Calculated properties

1. the reaction SiCl3N(C(CH3)(NCH3))(CH3)* → SiCl2N(C(CH3)(NCH3))(CH3)* + Cl* on Si-terminated IrSi(011) (axes b < a < c): harmonic transition-state theory on RPBE//rev-vdW-DF2 (remark: DFT didn't follow the whole path) log10 of the reverse rate constant in s⁻¹ at 300 °C, per site at unit coverages -9.1, log10 of the reactive sticking coefficient at 300 °C -14.9
2. reaction acac* → CH3CCHC(CH3)O* + O* on Al-terminated θ-CuAl2(001), acac: acetylacetonate: harmonic transition-state theory on optB88-vdW//rev-vdW-DF2 (remark: the same calculation in rev-vdW-DF2 missed its lab check on barriers) log10 of the reverse rate constant in s⁻¹ at 300 °C, per site at unit coverages 0.4
3. cyclo[C(CHCH)CHCHCHCHCH]* + O* → cyclo[C(CHCH)CCHCHCHCH]* + OH* on Mo(321): harmonic transition-state theory on RPBE//rev-vdW-DF2 (remark: the barrier may be too low, as DFT didn't follow the whole path) log10 of the reverse rate constant in s⁻¹ at 300 °C, per site at unit coverages 7.8
4. SiBr₃CH₃* → SiBr₂CH₃* + Br* on the Si-terminated Mo₃Si(110) surface: harmonic transition-state theory on RPBE//rev-vdW-DF2 (remark: DFT didn't follow the whole path) log10 of the reverse rate constant in s⁻¹ at 300 °C, per site at unit coverages 0.1, log10 of the reactive sticking coefficient at 300 °C -11.4
5. the reaction TiF* + H* → Ti* + HF* on Al-terminated Al3Ti(110): harmonic transition-state theory on rev-vdW-DF2 (remark: this method missed its lab check on barriers) log10 of the reverse rate constant in s⁻¹ at 300 °C, per site at unit coverages 10.2
6. the reaction TiI4* + Si* → TiI3* + SiI* on Si-terminated C54-TiSi2(111): harmonic transition-state theory on optB88-vdW//rev-vdW-DF2 (remark: the same calculation in rev-vdW-DF2 missed its lab check on barriers) log10 of the reverse rate constant in s⁻¹ at 300 °C, per site at unit coverages 6.5
7. reaction SiCl3N(CH3)2* → SiCl2N(CH3)2* + Cl* on Si-terminated ZrSi2(021) (axes c < a < b): harmonic transition-state theory on RPBE//rev-vdW-DF2 log10 of the reverse rate constant in s⁻¹ at 300 °C, per site at unit coverages -3.9, log10 of the reactive sticking coefficient at 300 °C -16.0
8. the reaction SiCl2I2* → SiClI2* + Cl* on Si-terminated hexagonal MoSi2(10-11): harmonic transition-state theory on r2SCAN+rVV10//rev-vdW-DF2 (remark: the same calculation in rev-vdW-DF2 missed its lab check on barriers; the surface itself rearranges; an earlier saddle may be higher) log10 of the reverse rate constant in s⁻¹ at 300 °C, per site at unit coverages -2.5
9. decomposition of chemisorbed or physisorbed Al(CH₃)Cl₂ to surface-bound Al(CH₃)Cl and Cl on Al/Rh-terminated RhAl(110): harmonic transition-state theory on RPBE//rev-vdW-DF2 (remark: no saddle was found on the path) log10 of the reverse rate constant in s⁻¹ at 300 °C, per site at unit coverages 12.2, log10 of the reactive sticking coefficient at 300 °C 0.0
10. elementary step *SiIN(C(CH₃)(NCH(CH₃)₂))(CH(CH₃)₂) → *SiN(C(CH₃)(NCH(CH₃)₂))(CH(CH₃)₂) + *I on δ-Ni₂Si(100) (Ni-terminated, axes b < a < c): harmonic transition-state theory on r2SCAN+rVV10//rev-vdW-DF2 (remark: the same calculation in rev-vdW-DF2 missed its lab check on barriers; the surface itself rearranges; the barrier may be too low, as DFT didn't follow the whole path) log10 of the reverse rate constant in s⁻¹ at 300 °C, per site at unit coverages 5.8
11. H* transfer to an acac ligand of Ru(acac)2* giving Ru(acac)* + Hacac* on Ru(101̄1), Hacac: acetylacetone (enol), acac: acetylacetonate: harmonic transition-state theory on optB88-vdW//rev-vdW-DF2 (remark: the same calculation in rev-vdW-DF2 missed its lab check on barriers; close to its periodic image, so may depend on the cell's size; only an estimate, as no saddle converged) log10 of the reverse rate constant in s⁻¹ at 300 °C, per site at unit coverages 0.1
12. decomposition of chemisorbed or physisorbed CH₃CH₂CH₃ to surface-bound CH₃CH₂CH₂ and H on N/Ti-terminated TiN(100): harmonic transition-state theory on RPBE//rev-vdW-DF2 log10 of the reverse rate constant in s⁻¹ at 300 °C, per site at unit coverages 7.7, log10 of the reactive sticking coefficient at 300 °C -20.3